First-principles data

compound & symmetry & case & functional & remark & result \\
\hline
Nb$_{6}$FeBi$_{2}$ & P$\bar{6}$2m, no. 189 & - & r²SCAN & doubtful: the cells may differ in a second way, such as a distortion that only some of them made, so their differences needn't come from the stated change & distance from niobium to the closest atom in its first coordination shell 2.486 angstrom \\
TaNb$_{10}$ & C2/m, no. 12 & - & r²SCAN & - & distance from niobium to the closest atom in its first coordination shell 2.843 angstrom; first-shell Nb bond distance (max.) 2.873 angstrom \\
Tl2NbO3F & I4mm & - & r²SCAN & doubtful & distance from niobium to the closest atom in its first coordination shell 1.819 angstrom \\
Ti$_{2}$NbAl$_{9}$ & C2/m, no. 12 & - & r²SCAN & - & distance from niobium to the closest atom in its first coordination shell 2.715 angstrom; first-shell Nb bond distance (max.) 2.879 angstrom \\
PtNb$_{2}$Se$_{6}$ & C2/m, no. 12 & - & r2SCAN+D3(BJ) & - & distance from niobium to the closest atom in its first coordination shell 2.602 angstrom; first-shell Nb bond distance (max.) 2.741 angstrom \\
NbSnS$_{2}$Se$_{2}$ & C2/m, no. 12 & - & r2SCAN+D3(BJ) & - & distance from niobium to the closest atom in its first coordination shell 2.495 angstrom; first-shell Nb bond distance (max.) 2.606 angstrom \\
TiHf$_{2}$NbO$_{8}$ & Cm, no. 8 & - & r²SCAN & - & distance from niobium to the closest atom in its first coordination shell 1.988 angstrom; first-shell Nb bond distance (max.) 2.053 angstrom \\
Wadsley–Roth Nb$_{12}$WO$_{33}$ & - & - & HSE06 & - & distance from niobium to the closest atom in its first coordination shell 1.772 angstrom; first-shell Nb bond distance (max.) 2.282 angstrom \\
KNbS$_{3}$ & Amm2, no. 38 & uniaxial strain ε = -1.2% along [001] & PBEsol & doubtful: the k-mesh, or the interpolation on it, may be too coarse & distance from niobium to the closest atom in its first coordination shell 2.235 angstrom \\
wolframite-type FeNbO$_{4}$ & - & - & r²SCAN & - & distance from niobium to the closest atom in its first coordination shell 1.884 angstrom; first-shell Nb bond distance (max.) 2.168 angstrom \\
TiNb$_{11}$ & Cmmm, no. 65 & - & r²SCAN & doubtful: the k-mesh, or the interpolation on it, may be too coarse & distance from niobium to the closest atom in its first coordination shell 2.827 angstrom \\
TaNb$_{2}$Mo$_{8}$ & C2/m, no. 12 & - & r²SCAN & - & distance from niobium to the closest atom in its first coordination shell 2.753 angstrom; first-shell Nb bond distance (max.) 3.188 angstrom \\
NbSn$_{3}$S$_{5}$Se$_{3}$ & Cm, no. 8 & - & r²SCAN & - & distance from niobium to the closest atom in its first coordination shell 2.424 angstrom; first-shell Nb bond distance (max.) 2.788 angstrom \\
ordered Nb$_{3}$In$_{0.5}$Ga$_{0.5}$ & Pm$\bar{3}$, no. 200 & uniaxial strain ε = -1.2% along [111] & r²SCAN & doubtful: the cells may differ in a second way, such as a distortion that only some of them made, so their differences needn't come from the stated change & distance from niobium to the closest atom in its first coordination shell 2.547 angstrom; first-shell Nb bond distance (max.) 3.267 angstrom \\
Nb$_{3}$VSe$_{10}$ & Pm, no. 6 & - & r2SCAN+D3(BJ) & - & distance from niobium to the closest atom in its first coordination shell 2.276 angstrom; first-shell Nb bond distance (max.) 2.888 angstrom \\
Nb$_{2}$Ni$_{7}$ & C2/m, no. 12 & - & r²SCAN & - & distance from niobium to the closest atom in its first coordination shell 2.631 angstrom; first-shell Nb bond distance (max.) 3.340 angstrom \\
Ba$_{2}$LaNbO$_{6}$ & C2/m, no. 12 & - & HSE06 & - & distance from niobium to the closest atom in its first coordination shell 1.995 angstrom; first-shell Nb bond distance (max.) 1.995 angstrom \\
Ta$_{2}$Nb$_{4}$As$_{3}$Bi$_{3}$ & Cm, no. 8 & - & r²SCAN & - & distance from niobium to the closest atom in its first coordination shell 2.609 angstrom; first-shell Nb bond distance (max.) 2.882 angstrom \\